First-principles data

aluminium (Al) by r²SCAN → mean E_vac for a set of vacancies 0.74 eV
Sr₂PdGa₃ in P6̄m2 by r²SCAN → mean E_vac for a set of vacancies 1.34 eV
Lu₂Pt in Pnma by r²SCAN → mean E_vac for a set of vacancies 1.77 eV
Gd₃Ni₂Ga₉ in Immm by r²SCAN → mean E_vac for a set of vacancies 0.78 eV
NpAl₄ in Imma by r²SCAN → mean E_vac for a set of vacancies 1.53 eV
Ra₁₁Bi₁₀ in Immm by r2SCAN+rVV10 → mean E_vac for a set of vacancies 0.90 eV
Er2OsAl3 in P63/mmc by r²SCAN → mean E_vac for a set of vacancies 2.21 eV
Pd₂Cu₅Al in Pbam by r²SCAN → mean E_vac for a set of vacancies 1.17 eV
SrCu₂Zn₉ in I4₁/amd by r²SCAN → mean E_vac for a set of vacancies 1.19 eV
NiPtGe2 in P21/m by r²SCAN → mean E_vac for a set of vacancies 0.97 eV
YPt4In4 in P63/mmc by r²SCAN → mean E_vac for a set of vacancies 1.39 eV
Zr₂VAl₃ in R3̄m by GGA-PBEsol → mean E_vac for a set of vacancies 2.44 eV